Calculated properties

Q: What does harmonic transition-state theory on RPBE//rev-vdW-DF2 give for Mo((CH3)3CN)2(NH3)* → Mo((CH3)3CN)2(NH2)* + H* over Mo/N-terminated β-Mo2N(001) (remark: the program warned about an electronic state)?
A: The log10 of the forward rate constant in s⁻¹ (200 °C) is 0.0, the log10 of the forward rate constant in s⁻¹ (300 °C) is 2.1, the log10 of the forward rate constant in s⁻¹ (400 °C) is 3.5 and the log10 of the backward rate constant in s⁻¹ (300 °C, per site at unit coverages) is -1.8.

Q: What does r2SCAN give for an O atom (bonded to 2 In, 1 Ga and 1 Zn; to 1 In, 1 Ga and 1 Zn without the defect; 3.84 Å from the defect) at interstitial H (charge -1; as a hydroxyl; nearest metals Zn at 2.3 Å, Zn at 2.4 Å, In at 3.0 Å, Ga at 3.0 Å and In at 3.0 Å) in melt-quenched amorphous InGaZnO4 (quench rate 270 K/ps) (remark: not checked against measurements; a learned potential made the glass; metals trap two of the electrons, and in HSE06 such forms are almost never as stable as charge +1; without the cell's charged background, about 0.2 eV higher per unit of positive charge; with the core hole its sign may differ)?
A: The initial-state O 1s binding-energy shift (relative to its element's mean in the defect-free film) is -0.44 eV and the initial-state O 1s binding-energy shift (relative to the same atom without the defect) is 0.19 eV.

Q: What does rev-vdW-DF2 give for the reaction Si2H6* → 2 SiH3* on Ni-terminated δ-Ni2Si(100) (axes b < a < c) precovered with 13.4 Si per nm² (simulation cell of 1.05 nm² in the surface plane) (remark: not checked against measurements; the surface itself rearranges)?
A: The reaction energy (each species adsorbed separately) is -1.46 eV.

Q: What does LAK ΔSCF on r2SCAN geometries give for an In atom (with a share of the trapped electrons; neighbours O at 2.17, 2.20 and 2.36 Å; nearest metal Zn at 2.91 Å; 2.06 Å from the defect) at an O vacancy holding one H (charge -1; as H on metal; the missing O was bonded to 2 In and 2 Zn; nearest metals Zn at 1.7 Å, Zn at 2.0 Å, In at 2.1 Å, In at 2.1 Å and In at 3.1 Å) in amorphous indium gallium zinc oxide with an atomic ratio of In:Ga:Zn = 1:1:2 (remark: not checked against measurements; a learned potential made the glass; it may ionize in a larger cell; metals trap two of the electrons, and in HSE06 such forms are almost never as stable as charge +1; without the cell's charged background, about 0.2 eV higher per unit of positive charge)?
A: The core-level In 3d binding-energy shift (relative to its element's mean in the defect-free film) is -0.54 eV.

Task: estimate the DD-r2SCAN result for a Ca dopant on an Al site adjacent to a Zr dopant on an Al site in AlN (most stable geometry for each charge state) (remark: not checked against measurements).
Answer: relaxation volume (charge -1, Fermi level at the valence band top) 22.1 Å³, relaxation volume (charge -1, Fermi level at the conduction band bottom) 15.1 Å³, slope of the formation energy with tensile biaxial strain in the (001) plane (charge -1, Fermi level at the valence band top) -726 meV/%, slope of the formation energy with tensile strain under uniaxial stress along [100] (charge -1, Fermi level at the valence band top, minimum over orientations) -279 meV/% and slope of the formation energy with tensile strain under uniaxial stress along [100] (charge -1, Fermi level at the valence band top, maximum over orientations) -248 meV/%

Task: estimate the transition-state theory on HSE06-D3(BJ)//r2SCAN+rVV10 result for the etch step Br2(g) → Br (on a further Si) + Br (on a further Si), with the surface's Si-Si parted, and Si-H formed (the first reaction of Br2 near the Ge-Si back bond of (*Si)GeBr3) on H-terminated Si(111) (one H per surface Si atom) (periodic slab with a lateral area of 1.15 nm²) (remark: r2SCAN+rVV10 missed its lab check on barriers; another bond may react more easily).
Answer: log10 of the rate of crossing the barrier in s⁻¹ (from the gas at 1 Torr, per free site, 25 °C) -8.4, log10 of the rate of crossing the barrier in s⁻¹ (from the gas at 1 Torr, per free site, 250 °C) -4.0, log10 of the rate of crossing the barrier in s⁻¹ (from the gas at 1 Torr, per free site, 600 °C) -1.6, log10 of the rate constant of crossing the barrier in s⁻¹ (from the adsorbed state, 25 °C) -5.2, log10 of the rate constant of crossing the barrier in s⁻¹ (from the adsorbed state, 250 °C) 2.1 and log10 of the rate constant of crossing the barrier in s⁻¹ (from the adsorbed state, 600 °C) 6.0

Task: estimate the r2SCAN result for a Ga atom (bonded to 5 O; 2.29 Å from the defect) at interstitial H (charge -1; as a hydroxyl; nearest metals Ga at 2.3 Å, Ga at 2.4 Å, In at 2.8 Å, In at 3.0 Å and In at 3.1 Å) in amorphous In-Ga-O with In:Ga = 3:1 (remark: not checked against measurements; a learned potential made the glass; it may ionize in a larger cell; metals trap two of the electrons, and in HSE06 such forms are almost never as stable as charge +1; without the cell's charged background, about 0.2 eV higher per unit of positive charge; with the core hole its sign may differ).
Answer: initial-state Ga 1s binding-energy shift (relative to its element's mean in the defect-free film) -0.30 eV and initial-state Ga 1s binding-energy shift (relative to the same atom without the defect) 0.01 eV

Task: estimate the HSE06+D3(BJ)//r2SCAN+rVV10 result for a lone Pt adatom on pristine Ge(100) (asymmetric dimers, p(2×2) periodicity) (remark: the same calculation in r2SCAN+rVV10 missed its lab check on metal adatoms; the adatom is metastable, as it's lower once it enters or rearranges the surface).
Answer: adsorption energy from the free atom (negative if bound) -4.709 eV

Q: What does PBEsol give for antipolar orthorhombic (Pbca) ZrO2 doped with 12.5 cat.% Ti (film constrained in plane to the (111) net of the polar phase, biaxially strained by 0%, own lowest-energy orientation, alloy modeled by one Zr28Ti4O64 SQS) (remark: not checked against measurements)?
A: The calculated band gap (counting any defect levels) is 2.92 eV.

Q: What does PBEsol give for antipolar orthorhombic (Pbca) HfO2 with Al on 12.5% of the cation sites and compensating vacancies on 3.12% of the O sites (clamped to the polar phase's (111) plane at +2% biaxial strain, in its own lowest orientation, one quasi-random Hf28Al4O62 cell) (remark: not checked against measurements; the monoclinic phase is strongly distorted)?
A: The energy relative to the monoclinic film is 27.5 meV per formula unit.

Q: What does r2SCAN+rVV10 give for polar orthorhombic (Pca21) ZrO2 with Y on 12.5% of the cation sites, Si on 6.25% of the cation sites and compensating vacancies on 3.12% of the O sites (stress-free, one quasi-random Zr26Y4Si2O62 cell) (remark: not checked against measurements)?
A: The calculated band gap (counting any defect levels) is 4.23 eV.

Q: What does HSE06-D3(BJ)//r2SCAN+rVV10 give for the reaction O-H* + ZnEt2 → O-ZnEt* + C2H6 (first ligand exchange) on monoclinic ZrO2(001) bearing 7.5 bridging OH per nm² (hydroxylated) (periodic cell with a 1.07 nm² cross section)?
A: The lowest unoccupied level of the slab (after the step, with any gaseous product gone, relative to vacuum) is -2.45 eV.